Calculations on Cs2S5 in C2/m with RPA@r2SCAN yield a heat of formation of -0.73 eV per atom.

Calculations on Ti2W10Al3Cu in Fmm2 (+4.5% biaxial strain in the (001) plane) with CHGNet 0.3.0 (machine-learned potential) yield a strain energy per atom of 74.54 meV/atom and a ⟨σ∥⟩ (tension positive) of 16.00 GPa.

With rev-vdW-DF2, we obtain for Ni2Se3S in Cm a density of states within about 0.4 eV of the Fermi energy of 0.497 states/eV per atom and an energy relative to the C2/m ordering with 42% unlike pairs of -0.979 meV/atom.

With LDA, we obtain for Sc4Te3Se in Cmmm (-1.2% uniaxial strain along [100]) a density of states within about 0.2 eV of the Fermi energy of 0.658 states/eV per atom.

Calculations on SrMgAg5 in I-4m2 (+1% biaxial strain in the (001) plane) with LDA (VWN) yield a density of states within about 0.2 eV of the Fermi energy of 0.381 states/eV per atom.

With PET-OMat-S (machine-learned potential), we obtain for Fe7Pb in I4/mmm a bulk modulus of 120 GPa.

Calculations on YSc2Ga3N6 in Cm with r2SCAN yield an average electron effective mass of 0.45 m_0.

Calculations on C18H10Cl2O2S2 in P-1 (at 2 GPa) with LDA (remark: doubtful) yield an average electron effective mass of 4.96 m_0.